Calculated properties

Task: estimate the r²SCAN result for DyLuO2S in No. 156 (temperature: 300).
Answer: c-axis lattice thermal conductivity at 300 K from the Boltzmann transport equation with r2SCAN 11.09 W/m-K

Task: estimate the HSE result for Na2YScSeS3 in R3m.
Answer: computed minimum direct energy gap 3.31 eV

Task: estimate the r²SCAN result for the (121) surface of CdSbAs in I212121.
Answer: surface energy per unit area 0.45 J m⁻²

Task: estimate the HSE result for NaBaP in P-62m.
Answer: n-type Fermi surface complexity factor Nv*K* from HSE06 1, HSE06 electron effective mass along the lightest direction 0.24 mₑ, HSE06 electron effective mass along the heaviest direction 0.57 mₑ, smallest HSE06 direct gap between the first and second conduction bands near the band edge 0.40 eV, assured HSE06 conduction-band complexity factor 1 and assured HSE06 electron DOS effective mass 0.38 mₑ